First-principles data

When an O atom (bonded to 3 In and 1 Zn; 2.98 Å from the defect) at an O vacancy holding one H (charge -1; as H on metal; the missing O was bonded to 3 In; nearest metals In at 1.9 Å, In at 1.9 Å, In at 2.0 Å, Zn at 2.9 Å and Ga at 3.5 Å) in melt-quenched amorphous InGaZnO$_{4}$ (quench rate 3 K/ps) is calculated with r²SCAN (remark: such values missed their lab check; a learned potential made the glass; metals trap two of the electrons, and in HSE06 such forms are almost never as stable as charge +1; includes a lasting rearrangement of the glass), the ¹⁷O quadrupole coupling C_Q (eQV_zz/h) is -3.43 MHz and the electric field gradient asymmetry parameter is 0.52.
When Ga/Nb co-substituted Pca2₁ HfO$_{2}$ (Ga on 12.5% of cation sites, Nb on 12.5% of cation sites) (zero stress, single Hf$_{24}$Ga$_{4}$Nb$_{4}$O$_{64}$ SQS, single domain, axis 1 ∥ long axis, axis 3 ∥ P (fluorite reference)) is calculated with r²SCAN (remark: not checked against measurements), the 31 component of the piezoelectric stress tensor e is -5.70 C/m2, the 32 component of the piezoelectric stress tensor e is -3.17 C/m2, the 15 component of the piezoelectric stress tensor e is -0.81 C/m2 and the 24 component of the piezoelectric stress tensor e is 0.59 C/m2.
When an O atom (bonded to 3 In and 1 Zn; 3.38 Å from the defect) at an O vacancy holding one H (charge -1; as H on metal; the missing O was bonded to 3 Ga; nearest metals In at 1.6 Å, Zn at 1.7 Å, In at 2.6 Å, Ga at 2.7 Å and Zn at 3.9 Å) in amorphous mixed oxide of indium, gallium and zinc in the atomic proportions 1:2:1 is calculated with r²SCAN (remark: such values missed their lab check; a learned potential made the glass; metals trap two of the electrons, and in HSE06 such forms are almost never as stable as charge +1), the ¹⁷O quadrupole coupling C_Q (eQV_zz/h) is -2.38 MHz and the electric field gradient asymmetry parameter is 0.85.
We ran DD-RSH-CAM on Ru on the Ti site in tausonite (SrTiO$_{3}$) and found that its distance between Ru and its nearest neighbor O in the -2 charge state is 2.06 Å and its displacement of Ru from the lattice site in charge state -2 is 0.00 Å.
We ran GGA-PBEsol on SiO$_{2}$ (P3$_{1}$21) (α-quartz structure, uniaxial strain perpendicular to the (11-20) plane, in-plane lattice parameters fixed) and found that its true stress at 15% tensile strain is 19.5 GPa, its true stress at 18% tensile strain is 24.9 GPa, its true stress at 21% tensile strain is 29.9 GPa, its true stress at 24% tensile strain is 34.2 GPa, its true stress at 27% tensile strain is 37.9 GPa and its true stress at 30% tensile strain is 40.6 GPa.
We ran transition-state theory on rev-vdW-DF2//r²SCAN+rVV10 (no better than guessing on published processes) on the initial uptake of (2,4-dimethylpentadienyl)(ethylcyclopentadienyl)ruthenium after the inhibitor 3-hexyne (100 Pa; a layer with a one-molecule gap in each cell wherever it stays) on bare Ru(0001) versus amorphous SiO2 with 4.1 OH per nm² (precursor at 10 Pa) (remark: this method missed its lab check on sticking probabilities; first steps on ideal surfaces, not a film's selectivity; one patch of a glass that a learned potential made; the slab has a lower form; this approach missed its lab check on selectivity; uptake on Ru(0001) is rough; uptake on SiO2 is rough) and found that its log10(R_Ru(0001)/R_SiO$_{2}$) for uptake at 250 °C is -4.7 and its log10(R_Ru(0001)/R_SiO$_{2}$) for uptake at 350 °C is -4.9.
When the gas-phase dissociative ionization e⁻ + RhO → Rh⁺ + O + 2 e⁻ is calculated with r²SCAN-D4//ωB97X-D3(BJ) (remark: not checked against measurements; an atom's spin-orbit lowering may be too small), the reaction threshold energy from thermochemistry at 0 K is 12.11 eV.
When the reaction Mo((CH3)3CN)2(N(CH3)2)2* → Mo((CH3)3CN)(N(CH3)2)2* + (CH3)3CN* on Mo(321) is calculated with r²SCAN+rVV10//rev-vdW-DF2 (remark: the same calculation in rev-vdW-DF2 missed its lab check; no saddle was found on the path), the proposed-path barrier height above the adsorbed initial state is 0.12 eV and the apparent barrier along the proposed path, referenced to the gas-phase reactant is -5.19 eV.
We ran binary-encounter-Bethe (BEB) theory on Hartree-Fock orbitals with an ωB97M-V threshold on gaseous NiS (name: nickel monosulfide) (remark: not checked against measurements; Hartree-Fock's electronic state may differ from DFT's) and found that its electron-impact ionization rate constant (Maxwellian EEDF, T$_{e}$ = 2 eV) is 3.7e-16 m³/s, its electron-impact ionization rate constant (Maxwellian EEDF, T$_{e}$ = 3 eV) is 2.5e-15 m³/s, its electron-impact ionization rate constant (Maxwellian EEDF, T$_{e}$ = 5 eV) is 1.3e-14 m³/s and its electron-impact ionization rate constant (Maxwellian EEDF, T$_{e}$ = 10 eV) is 5.6e-14 m³/s.
When a free-standing 1.15 nm thick (111) film of Al (Fm-3m) (5 atomic layers) is calculated with r²SCAN (remark: not checked against measurements), the formation energy per atom relative to the parent bulk crystal at 0 K is 0.164 eV atom⁻¹ and the (E − E$_{bulk}$)/A at 0 K (A the nominal surface area) is 0.95 J/m^2.
When a substitutional Mg dopant in Cu is calculated with GGA-PBEsol (remark: this method missed its lab check), the ΔE$_{f}$ at a hydrostatic volume change ΔV/V$_{0}$ = -1.5% is 85 meV, the ΔE$_{f}$ at a hydrostatic volume change ΔV/V$_{0}$ = +1.5% is -84 meV, the formation energy relative to the unstrained crystal at -2% biaxial strain in the (111) plane is 142 meV, the formation energy relative to the unstrained crystal at +2% biaxial strain in the (111) plane is -146 meV, the ΔE^f (σ ∥ [100], ε = -1%) is 9 meV and the ΔE^f (σ ∥ [100], ε = +1%) is -11 meV.
We ran detailed balance with unit sticking on RPBE//rev-vdW-DF2 on RuF5* on mixed Ru/Si-terminated RuSi(110) (CsCl structure) (remark: the same calculation in rev-vdW-DF2 missed its lab check on binding energies; some starts fell apart, so it may be short-lived) and found that its log10(k$_{d}$/s⁻¹) for desorption at 200 °C is -17.0, its log10(k$_{d}$/s⁻¹) for desorption at 300 °C is -11.2 and its log10(k$_{d}$/s⁻¹) for desorption at 400 °C is -7.3.